| compound | space group | theory | result |
|---|---|---|---|
| La2MgRh3Si4 | P-4m2, No. 115 | DFT (r2SCAN) | nearest-neighbour Rh–Si distance 2.43 Å; nearest-neighbour Mg–Si distance 2.60 Å; nearest-neighbour La–Si distance 3.22 Å |
| La8MgCo2 | C2/m, No. 12 | DFT (r2SCAN) | nearest-neighbour La–Co distance 2.64 Å; nearest-neighbour Mg–Co distance 2.88 Å |
| AgTeBr | P21/m, No. 11 | r2SCAN+rVV10 | nearest-neighbour Ag–Te distance 2.67 Å; nearest-neighbour Ag–Br distance 2.75 Å |
| Li2HfS3 | C2/c, No. 15 | DFT (r2SCAN) | nearest-neighbour Hf–S distance 2.53 Å; nearest-neighbour Li–S distance 2.56 Å |